At the hybrid DFT (HSE06) level, oxygen vacancy (V_O) close to the interface between amorphous HfO2 and amorphous Al2O3 (4.1 Å into the amorphous HfO2 from interface 1, at a site bonded to 3 Hf) (remark: one site in one model; the glass itself may hold the carrier; this method missed its lab check; includes rebonding) shows an unrelaxed trap level (-2 → -1, initial-state geometry) above the valence band top of amorphous HfO2 of 4.11 eV, a structural relaxation energy after vertical charging, q = -2 to q = -1 of 0.98 eV and a ΔQ (-1/-2) of 5.7 amu^½ Å.